Tellurium replacing iodine (site 2 of 3) in La$_{6}$Ge$_{3}$I$_{5}$ (P-1, No. 2) (1/10 substitution) was studied in DFT (r2SCAN), where its density of states N(E) averaged over approximately E$_{F}$ ± 0.4 eV equals 0.196 states/eV per atom.
A neutral zinc monovacancy (next to 4 Ni and 8 Zn) in Zn$_{6}$AuNi (P4/mmm, No. 123) (32-atom supercell) was studied in HISS, where its density of states N(E) averaged over approximately E$_{F}$ ± 0.4 eV equals 0.222 states/eV per atom.
Within hybrid DFT (HSE06), neutral indium on the nickel site in In$_{2}$Cu$_{2}$NiRhZr$_{2}$ (P-4m2, No. 115) (32-atom supercell) is found to have a density of states N(E) averaged over approximately E$_{F}$ ± 0.4 eV of 0.348 states/eV per atom.
Within hybrid DFT (HSE06), cadmium replacing tin in tetragonal SnO (1/16 substitution) is found to have a density of states N(E) averaged over approximately E$_{F}$ ± 0.4 eV of 0.016 states/eV per atom.
Within DFT (PBEsol), indium replacing gallium in MAX-phase GaTa$_{2}$C (1/8 substitution) is found to have a density of states N(E) averaged over approximately E$_{F}$ ± 0.4 eV of 0.357 states/eV per atom.
A 2D sheet of WTa$_{4}$Se$_{10}$ was studied in r²SCAN+SOC, where its density of states N(E) averaged over approximately E$_{F}$ ± 0.4 eV equals 0.410 states/eV per atom.
Within DFT (PBEsol), a neutral scandium monovacancy (10-fold site) in InIr$_{2}$Sc$_{4}$ (R-3m, No. 166) (49-atom supercell) is found to have a density of states N(E) averaged over approximately E$_{F}$ ± 0.4 eV of 0.667 states/eV per atom.
Within r²SCAN+SOC, a neutral platinum monovacancy (site 1 of 5) in Pt$_{8}$La$_{2}$P (Cm, No. 8) (33-atom supercell) is found to have a density of states N(E) averaged over approximately E$_{F}$ ± 0.4 eV of 0.448 states/eV per atom.
Within r²SCAN+SOC, Al substituting for Ir in Nb3Ir (Pm-3n) (1 in 8) is found to have a density of states N(E) averaged over approximately E$_{F}$ ± 0.4 eV of 0.700 states/eV per atom.
Within DFT (LDA), GeTe (C2/m, No. 12) is found to have a density of states N(E) averaged over approximately E$_{F}$ ± 0.4 eV of 0.319 states/eV per atom.
TaWN (P31m) was studied in DFT (r2SCAN), where its density of states N(E) averaged over approximately E$_{F}$ ± 0.4 eV equals 0.436 states/eV per atom.
Neutral interstitial carbon in MoTa$_{8}$ (I4/mmm, No. 139) (27-atom supercell) was studied in hybrid DFT (HSE06) (remark: doubtful), where its density of states N(E) averaged over approximately E$_{F}$ ± 0.4 eV equals 0.861 states/eV per atom.
Within DFT (LDA), neutral interstitial carbon in Al$_{2}$Zr$_{3}$HfC$_{2}$ (P3m1, No. 156) (32-atom supercell) is found to have a density of states N(E) averaged over approximately E$_{F}$ ± 0.4 eV of 0.423 states/eV per atom.
Within TPSS, Ti$_{4}$P$_{5}$ (I4/m, No. 87) is found to have a density of states N(E) averaged over approximately E$_{F}$ ± 0.4 eV of 0.438 states/eV per atom.
Within WC, Lu substituting for Nb (7-fold site) in Nb5Te4 (I4/m) (1 in 15) (remark: doubtful: the cells may differ in a second way, such as a distortion that only some of them made, so their differences needn't come from the stated change) is found to have a density of states N(E) averaged over approximately E$_{F}$ ± 0.4 eV of 0.495 states/eV per atom.
Nickel replacing platinum (site 1 of 2) in Cu$_{3}$Pt$_{4}$ (I4/mmm, No. 139) (1/20 substitution) was studied in DFT (r2SCAN), where its density of states N(E) averaged over approximately E$_{F}$ ± 0.4 eV equals 0.933 states/eV per atom.